| Crystal | System | Method | Remark | Activation barrier (largest rise from a minimum to a saddle) [eV] | Transition-state energy (relative to the separated reactants) [eV] |
|---|---|---|---|---|---|
| SiO2(101) surface (α-cristobalite) bearing 4.9 OH/nm² as single silanols | reaction O-H* + V(NEtMe)4 → O-V(NEtMe)3* + HNEtMe (first ligand exchange), cell cross-section 1.63 nm² parallel to the surface | RPBE//r2SCAN+rVV10 | r2SCAN+rVV10 missed its lab check on barriers; a barrierless path may exist; a higher saddle may lie on the way; the saddle covers only a later part of the step | 0.40 | 0.76 |